[r2SCAN] Zr solute in the Σ19 (331)/[1-10] symmetrical tilt grain boundary of fcc Cu, solute on the Cu site 1.8 Å away from the interface plane, boundary area of 1.11 nm² per solute atom (remark: this method missed its lab check): energy change on moving the solute from a substitutional site in bulk Cu to the segregation site = -0.37 eV